Computed values

With r²SCAN, we obtain for the Cu-C pair (Cu(i)–C(O)) in α-Al2O3 (remark: the host may rearrange around C_O–Cu_i(-3); a level of C_O–Cu_i may be missing) a metastable (2-/3-) CTL above the VBM of 6.61 eV.